1. cubic MgPt7 in Fm-3m, cubic: r²SCAN density of states within about 0.4 eV of the Fermi energy 0.982 states/eV per atom
2. triclinic In2PSb in P-1, triclinic, neutral missing phosphorus atom (VP) (5-fold site), supercell size: 36 atoms: GAM density of states within about 0.4 eV of the Fermi energy 0.331 states/eV per atom
3. tetragonal BaRuRhP2 in I-4m2, tetragonal, neutral missing ruthenium atom (VRu), supercell size: 25 atoms: PBEsol density of states within about 0.4 eV of the Fermi energy 0.438 states/eV per atom
4. Ba2Ir2BGe2 in C2/m, neutral B-on-Ir antisite, 28-atom cell: r²SCAN density of states within about 0.4 eV of the Fermi energy 0.304 states/eV per atom
5. C15 TaV2 in Fd-3m: LDA density of states within about 0.4 eV of the Fermi energy 1.339 states/eV per atom
6. MnAl6 in Cmcm: PBEsol density of states within about 0.4 eV of the Fermi energy 0.345 states/eV per atom
7. Mg5Zn2In in Fmmm, Au substituting for In, 1 in 4: N12 density of states within about 0.4 eV of the Fermi energy 0.359 states/eV per atom
8. hexagonal Mg14MnBi in P-6m2, hexagonal, neutral missing magnesium atom (VMg) (next to 2 Bi and 10 Mg), supercell size: 32 atoms: r²SCAN density of states within about 0.4 eV of the Fermi energy 0.431 states/eV per atom, spin polarization ratio near the Fermi energy -9.84 %, net μ_spin per cell 7.889 μ_B, largest on-site spin moment 4.381 μ_B
9. orthorhombic MnFe6CoB4 in Cmm2, orthorhombic: r²SCAN density of states within about 0.4 eV of the Fermi energy 0.469 states/eV per atom, spin polarization ratio near the Fermi energy -34.83 %, largest on-site spin moment 2.829 μ_B
10. orthorhombic Y2Ir4NiGa3 in C222, orthorhombic, zinc substitutional on gallium (ZnGa) (4-fold site), substituted fraction x = 1/9: HISS density of states within about 0.4 eV of the Fermi energy 0.382 states/eV per atom
11. monoclinic BaMnGa2Ge in P2/m, monoclinic, indium substitutional on germanium (InGe), substituted fraction x = 1/6: HSE06 density of states within about 0.4 eV of the Fermi energy 0.280 states/eV per atom
12. Sn5Se5S in C2/m: LDA density of states within about 0.4 eV of the Fermi energy 0.425 states/eV per atom
13. cubic Laves phase ScCo2: AM05 density of states within about 0.4 eV of the Fermi energy 1.202 states/eV per atom, spin polarization ratio near the Fermi energy -48.28 %, largest on-site spin moment 1.202 μ_B
14. monoclinic Y3Ru3Zn8 in C2/m, monoclinic, neutral missing yttrium atom (VY) (12-fold site), supercell size: 28 atoms: PBEsol density of states within about 0.4 eV of the Fermi energy 0.631 states/eV per atom
15. monoclinic Sr3Pt4Ge2 in C2/m, monoclinic, lanthanum substitutional on strontium (LaSr) (12-fold site), substituted fraction x = 1/9: PBEsol density of states within about 0.4 eV of the Fermi energy 0.440 states/eV per atom
16. D03 Fe3Ga in Fm-3m, Si substituting for Fe (next to 8 Fe), 4.17% Si: PBEsol density of states within about 0.4 eV of the Fermi energy 1.030 states/eV per atom, spin polarization ratio near the Fermi energy -24.23 %, net μ_spin per cell 42.02 μ_B, largest on-site spin moment 2.468 μ_B